Within r2SCAN+rVV10, Cs4Bi2O5 (Cm) is found to have a hole mass 3° off the c-axis of 4.6 m_0, a m_h* along b of 8.7 m_0 and a m_h at 3° to the (100) plane normal of 19 m_0.
Within r2SCAN+rVV10, FrCuMgSe2 (Cmme, #67) is found to have a hole effective mass along the a axis of 0.77 m_0, an effective hole mass along the crystallographic c axis of 2.5 m_0 and a m_h* along b of 23 m_0.
C12H9ClFNO3 (P-1, #2) was studied in r2SCAN+rVV10, where its hole effective mass along the a axis equals 5.3 m_0.
Na2MnSc2S6 (C2/m, #12) was studied in DFT-r2SCAN, where its m_h* along b equals 0.39 m_0, its hole effective mass along the a axis equals 0.68 m_0 and its hole effective mass m_h* normal to the (001) plane equals 17 m_0.
Within r2SCAN+rVV10, KLu5S8 (C2/m, #12) is found to have a m_h* along b of 0.65 m_0, a hole mass along an axis tilted 11° from [101] of 1.0 m_0 and a hole mass 24° off the c-axis of 1.9 m_0.
CuOsF7 (Imma, #74) was studied in DFT-r2SCAN, where its m_h* along b equals 3.3 m_0, its effective hole mass along the crystallographic c axis equals 7.3 m_0 and its hole effective mass along the a axis equals 7.6 m_0.
Within DFT-r2SCAN, K2CAsPO7 (P21/m, #11) is found to have a m_h* along b of 0.40 m_0.
Within DFT-r2SCAN, Np2O2Se (P-3m1) is found to have an ab-plane hole mass of 5.2 m_0 and an effective hole mass along the crystallographic c axis of 9.7 m_0.
RaZn2As2 (I4/mmm) was studied in DFT-r2SCAN, where its ab-plane hole mass equals 0.90 m_0 and its effective hole mass along the crystallographic c axis equals 0.16 m_0.
BaZn2(PO4)2 (P21/c, #14) was studied in DFT-r2SCAN, where its m_h* along b equals 38 m_0 and its hole mass along an axis tilted 2° from [10−1] equals 42 m_0.
Ca2Cu(PO4)2 (C2/m, #12) was studied in DFT-r2SCAN, where its hole effective mass at 4 degrees from the crystallographic a direction equals 4.0 m_0, its m_h* along b equals 8.1 m_0 and its m_h* (4° from c*) equals 37 m_0.
RaAm(CO3)2F (R-3m, #166) was studied in DFT-r2SCAN, where its ab-plane hole mass equals 8.7 m_0.
Within DFT-r2SCAN, TlFe2S2 (Cmcm, #63) is found to have an effective hole mass along the crystallographic c axis of 0.55 m_0 and a hole effective mass along the a axis of 13 m_0.
Cm2Br3 (C2/m, #12) was studied in r2SCAN+rVV10, where its m_h* along b equals 2.7 m_0, its hole effective mass at 12 degrees from the crystallographic a direction equals 7.7 m_0 and its m_h* (12° from c*) equals 16 m_0.
Within r2SCAN+rVV10, RePCl9 (P-1) is found to have an effective hole mass at 4 degrees from the direction perpendicular to the a–c plane of 23 m_0 and a hole effective mass at 4 degrees from the crystallographic a direction of 42 m_0.
Within DFT-r2SCAN, clinopyroxene CaZnGe2O6 (C2/c, #15) is found to have a hole effective mass at 18 degrees from the crystallographic a direction of 2.3 m_0, a m_h* (18° from c*) of 8.6 m_0 and a m_h* along b of 9.7 m_0.
K2Ge3Te5 (C2/m, #12) was studied in r2SCAN+rVV10, where its hole mass 6° off the c-axis equals 0.39 m_0, its m_h* along b equals 0.64 m_0 and its m_h at 6° to the (100) plane normal equals 5.0 m_0.
Ba2InO3Cl (P4/nmm) was studied in DFT-r2SCAN, where its ab-plane hole mass equals 0.63 m_0.
Within DFT-r2SCAN, Ca2Sb2O6(O2) (P-1) is found to have an effective hole mass along the crystallographic c axis of 4.0 m_0 and a m_h at 6° to the (100) plane normal of 50 m_0.
Within DFT-r2SCAN, Li2MgGeCl6 (R3, #146) is found to have an ab-plane hole mass of 5.3 m_0 and an effective hole mass along the crystallographic c axis of 12 m_0.
Sr2TaMoO6 (I4/m, #87) was studied in r2SCAN+U, where its ab-plane hole mass equals 2.2 m_0.
BaLa3Ni2O8 (Amm2, #38) was studied in r2SCAN+U, where its m_h* along b equals 0.28 m_0, its hole effective mass along the a axis equals 1.9 m_0 and its effective hole mass along the crystallographic c axis equals 3.0 m_0.
Within DFT-r2SCAN, Na3Ca3GaP4 (P63mc, #186) is found to have an ab-plane hole mass of 1.2 m_0 and an effective hole mass along the crystallographic c axis of 0.25 m_0.
Within DFT-r2SCAN, Sr2Sc2(B2O5)(BO3)2 (P-1, #2) is found to have a hole effective mass at 15 degrees from the crystallographic a direction of 2.4 m_0, an effective hole mass at 24 degrees from the direction perpendicular to the a–c plane of 4.7 m_0 and a m_h* (7° from c*) of 48 m_0.
Bi3PSe3 (P21/m) was studied in r2SCAN+rVV10, where its m_h* along b equals 0.22 m_0, its hole effective mass at 3 degrees from the crystallographic a direction equals 0.39 m_0 and its m_h* (3° from c*) equals 0.74 m_0.
Within DFT-r2SCAN, xenotime-type scandium phosphate is found to have an ab-plane hole mass of 1.9 m_0 and an effective hole mass along the crystallographic c axis of 7.6 m_0.
Within DFT-r2SCAN, CoSF (P2/m, #10) is found to have a hole mass along an axis tilted 8° from [10−1] of 1.1 m_0, a m_h* along b of 1.7 m_0 and a hole mass along an axis tilted 6° from [101] of 12 m_0.
Hf3Pt4Bi4 (I-42m, #121) was studied in DFT-r2SCAN, where its ab-plane hole mass equals 0.29 m_0 and its effective hole mass along the crystallographic c axis equals 25 m_0.
Sr2HoOsO6 (C2/m, #12) was studied in DFT-r2SCAN, where its hole effective mass along a* equals 2.0 m_0, its effective hole mass along the crystallographic c axis equals 4.5 m_0 and its m_h* along b equals 4.6 m_0.
Within r2SCAN+rVV10, VPS4 (P-1, #2) is found to have a hole mass along an axis tilted 19° from [01−1] of 5.2 m_0, a hole effective mass at 2 degrees from the crystallographic a direction of 6.3 m_0 and a hole mass along an axis tilted 16° from [011] of 8.6 m_0.
Within r2SCAN+rVV10, KIO2Cl2 (Cmcm, #63) is found to have a m_h* along b of 2.3 m_0, a hole effective mass along the a axis of 4.7 m_0 and an effective hole mass along the crystallographic c axis of 31 m_0.
Mn2(HPO3)F2 (Pnma, #62) was studied in r2SCAN+U, where its effective hole mass along the crystallographic c axis equals 14 m_0, its m_h* along b equals 25 m_0 and its hole effective mass along the a axis equals 34 m_0.